Calculated properties

[RPBE on rescaled r2SCAN geometries] Cu in No. 225, interstitial C-C pair, 108-site supercell, 3.79 Å apart, sharing 1 host neighbour, each C beside 6 Cu (remark: not checked against measurements): pair binding energy (positive when binding is favorable) = 0.125 eV